{"formula": "stibnite Sb2S3", "sg": "Pnma, No. 62", "xc": "a photovoltaic cell's simulation (drift-diffusion, with HSE06's gap and AMSET on r2SCAN's bands)", "PCE under a 405 nm laser [%]": 37.6, "fill factor under 405 nm laser illumination [%]": 86, "short-circuit current per unit incident power under 405 nm laser illumination [mA/W]": 327, "open-circuit photovoltage under laser excitation at 405 nm [V]": 1.34}
{"formula": "Ga3AlSe4", "sg": "P63mc", "case": "light: 405, lifetime: 1, gap: G0W0, bands: semilocal", "xc": "a photovoltaic cell's simulation (drift-diffusion, with G0W0's gap and AMSET on r2SCAN's bands)", "PCE under a 405 nm laser [%]": 44.3, "open-circuit photovoltage under laser excitation at 405 nm [V]": 1.76, "short-circuit current per unit incident power under 405 nm laser illumination [mA/W]": 301, "fill factor under 405 nm laser illumination [%]": 84}